Simulation summary

Crystal  Symmetry  System  Method  Calculated highest occupied to lowest unoccupied eigenvalue gap [eV]
MnFeV2O7  C2  neutral O vacancy (site 4 of 4), 33-atom cell  GGA-PBE  0.000
Ge2Si  Pm  -  GFN1-xTB (tight binding)  0.187